Simulation summary

| Crystal | Space group | System | Functional | Remark | Result |
|---|---|---|---|---|---|
| zinc-blende phase of AlN in which zinc substitutes for 4.17% of the cations and oxygen for 4.17% of the anions | - | zero pressure, one Al46Zn2N46O2 SQS | r²SCAN | not checked against measurements | unit-cell dimension a 4.377 Å |
| the gas-phase oxidative addition CuI + H2O → CuH(OH)I | - | - | transition-state theory with Eckart tunneling on PW6B95-D3(BJ)//ωB97X-D3(BJ) | the same calculation in ωB97M-V missed its lab check on rates; part of the path wasn't followed, so the barrier may be higher; needs a change of spin, so may be far slower; may be far slower at low pressure; a path in another spin may be far faster | log10 of the high-pressure-limit rate constant (cm³ molecule⁻¹ s⁻¹) for the triplet pathway at 100 °C -51.5; log10 of the high-pressure-limit rate constant (cm³ molecule⁻¹ s⁻¹) for the triplet pathway at 200 °C -43.0; log10 of the high-pressure-limit rate constant (cm³ molecule⁻¹ s⁻¹) for the triplet pathway at 300 °C -37.5; log10 of the high-pressure-limit rate constant (cm³ molecule⁻¹ s⁻¹) for the triplet pathway at 400 °C -33.6 |
| HCl on PtSi(011) (axes b < a < c), Si termination, precovered with 7.6 Pt per nm² | - | surface cell area 1.58 nm² | rev-vdW-DF2 | this method missed its lab check on clean surfaces; an adsorbed state may be short-lived; the layer has a lower arrangement that the search missed; it binds differently on the clean surface | change in adsorbate binding energy from the clean surface (positive = weakened, negative = strengthened) -0.11 eV |
| As vacancy decorated with 2 F near the interface of Al2O3 on an As-terminated In0.5Ga0.5As(001) substrate | - | 1.1 Å beneath the top (001) surface of In0.5Ga0.5As, As-terminated, in contact with Al2O3, interface 1 | HSE06 | one site in one model; one charge is only metastable; this method missed its lab check | ε(+1/0) − E_VBM, In0.5Ga0.5As 1.02 eV; ε(+1/-1) − E_VBM, In0.5Ga0.5As 0.83 eV; ε(0/-1) − E_VBM, In0.5Ga0.5As 0.63 eV |
| Ge | - | Ta on a lattice site, charge state +1, off-site Ta (interstitial–vacancy-like), free-carrier scattering neglected, defect concentration 1×10²⁰ cm⁻³ | r²SCAN + T-matrix and Boltzmann transport | this method missed its lab check on dopants that give free carriers | decrease in the lattice contribution to the thermal conductivity at room temperature 55 %; excess thermal resistivity at room temperature 20 m K/kW |
| tetragonal N3Nb4 | #139 | Mo-on-Nb substitution, lowest-energy inequivalent site, rich limits bounded by the elemental phases or spontaneous vacancy formation, competing compounds not considered | PBEsol on r²SCAN geometries | not checked against measurements | solution energy of Mo under Nb-rich conditions, relative to bulk Mo 0.99 eV; solution energy of Mo under N-rich conditions, relative to bulk Mo -1.04 eV |
| Ir(111) (clean surface) | - | ordered monolayer of the phosphonic acid C11H26NO3P (R-PO(OH)2 → RPO3H* + ½ H2, R = 11-aminoundecyl), 5.24 molecules/nm², 1 per cell | rev-vdW-DF2 | this kind of calculation missed its lab check | monolayer thickness d between the uppermost atoms of the uncoated substrate and of the molecules, neglecting H 16.4 Å |
| Si vacancy near the relaxed Si0.5Ge0.5(001)/SiO2 interface | - | 1.8 Å into the Si0.5Ge0.5 from interface 2, at a site bonded to 1 Ge + 1 O + 2 Si, Fermi level at the VBM of Si0.5Ge0.5, against Si | HISS | one site in one model; not converged with the cell's size; not checked against measurements | defect formation energy E_f for q = 0 3.20 eV; defect formation energy E_f for q = -1 3.61 eV |
| α-cristobalite SiO2(101) surface with 4.9 single silanol groups/nm² | - | reaction O-InMe2* + N2O → O-InMe(OMe)* + N2 (oxidant's insertion; following O-H* + InMe3 → O-InMe2* + CH4; the grafted In is bonded to one O and one OH of the surface), 1.63 nm² supercell | transition-state theory on HSE06-D3(BJ)//r²SCAN+rVV10 | not checked against measurements | log10 reaction rate (s⁻¹ per free site, from the gas, 1 Torr, 100 °C) -24.7; log10 reaction rate (s⁻¹ per free site, from the gas, 1 Torr, 200 °C) -18.8; log10 reaction rate (s⁻¹ per free site, from the gas, 1 Torr, 300 °C) -15.0; log10 reaction rate (s⁻¹ per free site, from the gas, 1 Torr, 400 °C) -12.2; log10 k for the surface reaction of the adsorbed reactant (k in s⁻¹, 100 °C) -18.5; log10 k for the surface reaction of the adsorbed reactant (k in s⁻¹, 200 °C) -12.1 |
| CH3CH(CH3)OH on EtCp-precovered Mo(110) (2.3 EtCp/nm²) | - | surface cell area 1.75 nm² | r²SCAN+rVV10//rev-vdW-DF2 | the same calculation in rev-vdW-DF2 missed its lab check on clean surfaces | adsorption energy E_ads (negative = bound) -0.77 eV |
| amorphous In-Ga-Zn oxide (In:Ga:Zn = 2:3:1) | - | O atom (neighbours Ga at 1.90 Å (which has 3 O), In at 2.15 Å (6 O), In at 2.20 Å (5 O); 3.25 Å from the defect) at an O vacancy (charge 0; the missing O was bonded to 2 Ga and 1 Zn; nearest metals Ga at 1.6 Å, Ga at 1.7 Å, Zn at 2.7 Å, Ga at 3.4 Å and Zn at 3.5 Å) | LAK with a full core hole on r²SCAN geometries | such values missed their lab check; a learned potential made the glass | O K-edge onset energy relative to that of the same atom in the defect-free cell -0.31 eV; O K-edge XAS spectral centroid relative to that of the same atom in the absence of the defect 0.06 eV |
| Si(100)-(2×1), with one OH and one H on each dimer, and every OH on the same side of the row | - | surface O atom (bonded to H and Si, and to Hf of the adsorbate; donating an H bond to N; 0.1 Å above the adsorbate-free surface's top heavy atom) beside intact adsorbed Hf(NEtMe)4, coverage 0.42 per nm² | r²SCAN+rVV10 | the surface is metastable, as it has a lower form; at best metastable, as a reacted form is lower | O–H bond length 1.02 Å; O–Si bond length 1.67 Å; O(surface)-Hf(adsorbate) bond distance 2.55 Å; d(H···N) of the donated H-bond 1.65 Å |
| CH3Cl adsorbed on Rh(100) | - | - | rev-vdW-DF2 | this method missed its lab check | adsorption energy E_ads (negative = bound) -0.65 eV; formation energy E_f with respect to gaseous CH4, HCl and H2 0.20 eV |
| amorphous Ga-Zn mixed oxide with a molar Ga-to-Zn ratio of 1:5 | - | Zn atom (bonded to 4 O at 1.95 to 1.99 Å) (the higher in coupling of 2 such), quenched structure 7, no defects | r²SCAN | such values missed their lab check; a learned potential made the glass | QCC C_Q for Zn-67 14.0 MHz; asymmetry parameter η of the electric field gradient tensor 0.27 |
| gaseous BeBr2 | - | name: beryllium dibromide | binary-encounter-Bethe (BEB) theory on G0W0 levels//ωB97X-D3(BJ) | this method missed its lab check | maximum total electron-impact ionization cross section 10.0 Å² |
| amorphous InGaZnO4 surface with 6.9 OH groups per nm² | - | band of the C-C stretch of CH3 bonded to C (mixed with the rock of CH3 bonded to C; skeletal bend at C bonded to three C and N; the highest in wavenumber of 3 such; 2 modes per cell) at the reacting site before the step O-H* + O-SiH2(NHtBu)* → (O)2SiH2* + tBuNH2 (earlier: SiH2(NHtBu)2 binds at O-H and loses NHtBu as tBuNH2), cell area 1.2 nm² | PBEsol | not checked against measurements; one small patch, and a learned potential made the glass; rough, from few k-points | infrared band strength per cell, summed over the two in-plane axes 95 km/mol |